Calculated properties

Within PET-OMAD-S (machine-learned potential), GeSi2N4 [Pm] ((010) in-plane biaxial strain of -2.25%, no out-of-plane cell relaxation) is found to have a ΔE vs. the undeformed cell of 18.91 meV/atom and an avg. in-plane stress (+ = tension) of -12.53 GPa.
In2GaAlO6 [R3] (+1.6% biaxial strain in the (0001) plane) was studied in PBE, where its ΔE vs. the undeformed cell equals 6.764 meV/atom and its avg. in-plane stress (+ = tension) equals 6.192 GPa.
Within MACE-MPA-0 (machine-learned potential), ordered Cd0.5Zn0.5S0.2Te0.8 [Cm] (biaxially strained by +1% in the (100) plane) is found to have a ΔE vs. the undeformed cell of 1.507 meV/atom and an avg. in-plane stress (+ = tension) of 0.766 GPa.
ordered Cd0.6Zn0.4O [R-3m] (uniaxially strained by -1% along [0001]) was studied in PET-MAD-S 1.6 (machine-learned potential), where its ΔE vs. the undeformed cell equals 0.645 meV/atom and its uniaxial stress σ (positive in tension) equals -1.770 GPa.
GeSi2O6 [C222] (+1.2% biaxial strain in the (100) plane) was studied in PBEsol, where its ΔE vs. the undeformed cell equals 1.980 meV/atom and its avg. in-plane stress (+ = tension) equals 2.004 GPa.
HfMgZn4 [Pmma] (biaxially strained by +1.5% in the (001) plane) was studied in PET-MAD-S 1.6 (machine-learned potential), where its ΔE vs. the undeformed cell equals 3.485 meV/atom and its avg. in-plane stress (+ = tension) equals 2.266 GPa.
Within PET-MAD-S 1.6 (machine-learned potential), CsAu3O2 [P-3m1] (-2.25% biaxial strain in the (10-10) plane) (remark: doubtful: it relaxed to a cell whose proportions differ from the given one's by over 8%) is found to have a ΔE vs. the undeformed cell of 0.465 meV/atom and an avg. in-plane stress (+ = tension) of -0.343 GPa.
Within CHGNet 0.3.0 (machine-learned potential), ordered W0.5Mo0.5Si2 [Cmme] (biaxially strained by -2% in the (010) plane) is found to have a ΔE vs. the undeformed cell of 6.163 meV/atom and an avg. in-plane stress (+ = tension) of -3.571 GPa.